DFT results

compound & space group & case & theory & remark & result \\
\hline
Cu1 Se2 Zn1 & Cm, monoclinic & - & DFT-r2SCAN & - & mean Bader basin volume (Cu) 14.5 Å³; mean Bader basin volume (Zn) 14.5 Å³; mean Bader basin volume (Se) 28.4 Å³ \\
Ba5 Ga2 Ge1 & I4/mcm, tetragonal & - & DFT-r2SCAN & - & quadrupole coupling size (Ge) 13.0 MHz; highest NQR line (Ge) 2.16 MHz \\
Br5 Cs3 I2 Pb2 & I4/mmm, tetragonal & - & r²SCAN+rVV10 shifted to the HSE06 gap & - & calculated onset above band gap 0.01 eV; onset of direct absorption at 10 per μm 3.21 eV; direct absorption at 589 nm 0.00 per μm; efficiency of an ideal solar cell 0.5 μm thick by direct absorption 11.8 % \\
Fe1 Ge1 Ru1 Ta1 & F$\bar{4}$3m, cubic & - & DFT-r2SCAN & - & unscreened plasma energy of free electrons 2.61 eV; lowest plasmon 21.82 eV; sunlight absorbed by an opaque piece 50 %; daylight through a 10 nm film 22 %; mean interband ε2 from 800 to 2500 nm 25 \\
C2 Sc3 Sn2 Zr1 & P3m1, trigonal & recoil-free γ-ray resonance absorption by tin-119 & DFT-r2SCAN & - & mean isomer shift against CaSnO3 or SnO2 2.19 mm/s \\
Al2 Cl2 Se1 Te1 & Cm, monoclinic & - & r²SCAN+rVV10 & - & band centre from the valence band top (filled shells, Se 4p) -2.33 eV; electrons per atom (filled shells, Cl 3p) 5.5; band centre from the valence band top (filled shells, Cl 3p) -2.65 eV \\
Ag5 S6 Sr2 Y1 & C2/m, monoclinic & - & DFT-HSE06 & - & calculated band gap 2.3 eV \\
Pt1 Rh2 W1 & Amm2, orthorhombic & - & DFT-r2SCAN & - & absorption of a small sphere in water (400 to 700 nm) 5.8 μm²/μm³; absorption of a small sphere in water (700 to 1350 nm) 2.7 μm²/μm³ \\
Co4 Pd1 Pt4 & I4/mmm, tetragonal & - & DFT-r2SCAN & - & resistivity times mean free path along worst axis 10.4 ×10⁻¹⁶ Ω m²; spin polarisation of current 55 % \\
Sc2P & Pnma & - & DFT-r2SCAN & - & Curie Weiss temperature 59 K \\
C3 V2 Zr2 & C2/m, monoclinic & - & DFT-r2SCAN & metallic, and in good metals electrons carry most of the heat & bulk over shear modulus 1.53; longitudinal sound speed 7.96 km/s; transverse sound speed 4.70 km/s; mean sound speed 5.21 km/s; Debye temperature 670 K; minimum lattice thermal conductivity 1.8 W/(m K) \\
Tl4Nb2O7 & P-3m1 & - & r²SCAN+rVV10 & - & mean Bader basin volume (Tl) 29.9 Å³; mean Bader basin volume (Nb) 11.8 Å³; mean Bader basin volume (O) 16.2 Å³ \\
Pa1 S4 Tm1 & P2/m, monoclinic & - & r²SCAN+rVV10 & 4f levels left out & energy above hull 45 meV/atom; density 5.58 g/cm³ \\
Ca2 Mg1 Rh2 & P4/mbm, tetragonal & - & DFT-r2SCAN & - & wavelength (dip in reflectance) 490 nm; reflectance (dip in reflectance) 49 % \\
Cu1 Hf1 Zn2 & F$\bar{4}$3m, cubic & - & DFT-r2SCAN & - & volume 15 Å³ per atom \\
Rh3 W2 Zn1 & P4/mmm, tetragonal & - & DFT-r2SCAN & - & permittivity at 633 nm (ε1) 0.76; permittivity at 633 nm (ε2) 32 \\